Simulation summary

Rb2UPuSe4 in P2/m by r2SCAN+rVV10 → number of 4p electrons per rubidium atom in filled states 6.0, centroid of the occupied Rb 4p PDOS (EF = 0) -12.35 eV, number of 6d electrons per uranium atom in filled states 2.0, number of 5f electrons per uranium atom in filled states 3.1, centroid of the occupied U 5f PDOS (EF = 0) -0.72 eV, number of 6d electrons per plutonium atom in filled states 1.9
tetragonal Na2TaPN4 in I-4, no. 82 by r2SCAN meta-GGA → CBM effective mass 1.10 m0